First-principles data

Th5SbTe4 in No. 123 / r2SCAN+rVV10 / formation enthalpy -1.23 eV/atom